First-principles data

r²SCAN run on Ti substituting for W at the coincidence interface of tetragonal WSi2(110) with Ti-terminated TiN(111), one impurity atom per 0.71 nm², near-coincidence match of 4:9 surface cells, in-plane rotation 0.2°, misfit accommodated by straining TiN 1.2% and 0.4% (remark: not checked against measurements; an idealized interface, with no sites tried inside the TiN) finished: segregation energy from a substitutional site in bulk WSi2 (negative if bound) (most stable site) = -0.11 eV
r²SCAN run on Co on the W site at the (112)[1-10] symmetric tilt grain boundary in C11b WSi2, W-site substitution at the site of greatest compression, GB area per solute 0.82 nm² (remark: not checked against measurements) finished: segregation energy from a substitutional site in bulk WSi2 (negative if bound) = -0.52 eV